Calculated properties

We ran PET-OMATPES (a learned potential that was trained on r2SCAN), at its own relaxed structure and not DFT's on Hf3Si2 (space group P4/mbm) and found that its formation energy is -0.84 eV/atom.

We ran HSEsol on CuSe3Br (space group Pmna) and found that its formation energy is -0.23 eV/atom.

When perovskite KMgF3 is calculated with vdW-DF3-opt2, the formation energy is -3.47 eV/atom.

We ran DFT (r2SCAN) on TlAsS2 (space group P21/c) and found that its formation energy is -0.33 eV/atom.

We ran DFT (r2SCAN) on Nb2AlC MAX phase (space group P6_3/mmc) and found that its formation energy is -0.60 eV/atom.

When Ag2GeS3 (space group Cmc2_1) is calculated with DFT (PBEsol), the formation energy is -0.22 eV/atom. As measured, it has a formation enthalpy of -198 kJ/mol, or -0.342 eV/atom (298 K, EMF).

We ran hybrid DFT (HSE06) on α-Li3BO3 and found that its formation energy is -2.34 eV/atom.

We ran r2SCAN+rVV10, corrected for spin-orbit coupling on Cs2MgSn3Se8 (space group P2_12_12_1) and found that its formation energy is -0.89 eV/atom.

When type-I clathrate Ba4Cu3Ge20 is calculated with PBE0, the formation energy is -0.29 eV/atom.

We ran HSE06+D3 on Ca2Ge (space group Pnma) and found that its formation energy is -0.74 eV/atom.

When SmPd2Al3 (space group P6/mmm) is calculated with rVV10, the formation energy is -0.81 eV/atom.

When CsCu2I3 (space group Cmcm) is calculated with vdW-DF3-opt2, the formation energy is -0.63 eV/atom.